{"formula": "BaPb2BrF5", "sg": "P4/nmm", "xc": "HSE", "electronic permittivity": 3.40, "refractive index": 1.84, "birefringence": 0.082, "reflectance below the gap": 0.088, "electronic polarisability [Å³ per formula unit]": 18.3}
{"formula": "ZnBeTe2", "sg": "Pna21", "xc": "r2SCAN and r2SCAN+rVV10", "electronic permittivity": 7.30, "ionic permittivity": 1.88, "refractive index": 2.70, "birefringence": 0.047, "reflectance below the gap": 0.211, "electronic polarisability [Å³ per formula unit]": 16.2}
{"formula": "monoclinic O6 Ta2 V1", "sg": "C2/m", "xc": "r2SCAN+U and HSE06", "electronic permittivity": 4.14, "ionic permittivity": 9.12, "refractive index": 2.03, "birefringence": 0.146, "reflectance below the gap": 0.116, "electronic polarisability [Å³ per formula unit]": 13.8}
{"formula": "Cu2ZnSiSe3S", "sg": "Cm", "xc": "HSE", "electronic permittivity": 6.88, "refractive index": 2.62, "birefringence": 0.084, "reflectance below the gap": 0.201, "electronic polarisability [Å³ per formula unit]": 25.6}
{"formula": "HfTiS4", "sg": "P2/m", "xc": "r2SCAN and r2SCAN+rVV10", "electronic permittivity": 10.8, "ionic permittivity": 149, "refractive index": 3.29, "birefringence": 1.153, "reflectance below the gap": 0.285, "electronic polarisability [Å³ per formula unit]": 22.9}
{"formula": "monoclinic Cr1 Li1 O8 W2", "sg": "C2/c", "xc": "HSE", "electronic permittivity": 4.73, "refractive index": 2.18, "birefringence": 0.120, "reflectance below the gap": 0.137, "electronic polarisability [Å³ per formula unit]": 17.0}
{"formula": "CaTi2O4-type MgCr2O4", "xc": "r2SCAN+U and HSE06", "electronic permittivity": 4.60, "ionic permittivity": 11.3, "refractive index": 2.15, "birefringence": 0.056, "reflectance below the gap": 0.133, "electronic polarisability [Å³ per formula unit]": 8.54, "lab value": "MgCr2O4 (picrochromite, cubic, Fd-3m): refractive index 2 (at 589 nm)"}
{"formula": "Sr2BiIn3O8", "sg": "R3m", "xc": "HSE", "electronic permittivity": 3.89, "refractive index": 1.97, "birefringence": 0.055, "reflectance below the gap": 0.107, "electronic polarisability [Å³ per formula unit]": 26.2}